Formula & Case & Method & Remark & Mean initial-state O 1s binding-energy shift (relative to the same atoms without the defect) [eV] \\
\hline
amorphous oxide with a metal composition of In:Ga:Zn = 2:1:3 & 12 O atoms (those within 4 Å of the defect) at an O vacancy holding one H (charge -1; as H on metal; the missing O was bonded to 2 In and 2 Zn; nearest metals In at 2.2 Å, In at 2.3 Å, Zn at 2.4 Å, Ga at 2.9 Å and Zn at 3.0 Å) & DFT (r2SCAN) & not checked against measurements; a learned potential made the glass; it may ionize in a larger cell; metals trap two of the electrons, and in HSE06 such forms are almost never as stable as charge +1; without the cell's charged background, about 0.2 eV higher per unit of positive charge & -0.02 \\